Calculations on CaScAu₂Ga₂ (P-3m1, no. 164) (cell parameters taken from SrScAu₂Ga₂) with r2SCAN (remark: without LO-TO splitting) yield a highest zone-center phonon frequency of 209 cm-1.
Calculations on Zn₅AgSi (P4/mmm, no. 123) with HSE06 (remark: without LO-TO splitting) yield a highest zone-center phonon frequency of 274 cm-1.
With HSE06, we obtain for PbSi₄O₉ (C2, no. 5) (remark: without LO-TO splitting) a highest zone-center phonon frequency of 1068 cm-1.
With PET-OMAD-S (machine-learned potential), we obtain for stannite Ag₂ZnSnS₄ (+0.5% (110) biaxial strain) (remark: without LO-TO splitting) a highest zone-center phonon frequency of 327 cm-1.
Calculations on SnP₃ (Pmm2, no. 25) with LDA (remark: without LO-TO splitting) yield a highest zone-center phonon frequency of 337 cm-1.
With HSE06, we obtain for AuPd (I4₁/amd, no. 141) (cell parameters taken from AuCu) (remark: without LO-TO splitting) a highest zone-center phonon frequency of 214 cm-1.
Calculations on Y2S2Te (P-3m1) with r2SCAN (remark: without LO-TO splitting) yield a highest zone-center phonon frequency of 287 cm-1.
Calculations on Zr4CdGa (I422) (-1% uniaxial strain along [110]) with MACE-MPA-0 (machine-learned potential) (remark: without LO-TO splitting) yield a highest zone-center phonon frequency of 178 cm-1.
With r2SCAN, we obtain for V₄CrNi (P4/mmm, no. 123) (remark: without LO-TO splitting) a highest zone-center phonon frequency of 313 cm-1.
Calculations on Sc₂ZnAl₃ (R-3m, no. 166) (+1.5% (0001) biaxial strain) with LDA (remark: without LO-TO splitting) yield a highest zone-center phonon frequency of 438 cm-1.
With GFN1-xTB (tight binding), we obtain for Al4As2PSb (I-4) (on the lattice of Ga4As2PSb) (remark: without LO-TO splitting) a highest zone-center phonon frequency of 323 cm-1.
With PBEsol, we obtain for Cd2ZnSeTe2 (I-4m2) (+1.2% shear strain between [001] and [100]) (remark: without LO-TO splitting) a highest zone-center phonon frequency of 186 cm-1.
With r2SCAN, we obtain for Cd2HgBe2Se5 (R3m) (on the lattice of Cd2HgBe2S5) (remark: without LO-TO splitting) a highest zone-center phonon frequency of 610 cm-1.
Calculations on Sc₂Cu₂S₂TeSe (Cm, no. 8) with r2SCAN (remark: without LO-TO splitting) yield a highest zone-center phonon frequency of 311 cm-1.
With PET-MAD-S 1.6 (machine-learned potential), we obtain for Li₂HgSiSe₄ (I-4, no. 82) (remark: without LO-TO splitting) a highest zone-center phonon frequency of 399 cm-1.
Calculations on Fe4HfSi3 (P4/mmm) (-3% biaxial strain in the (001) plane) with optB88-vdW (remark: without LO-TO splitting) yield a highest zone-center phonon frequency of 418 cm-1.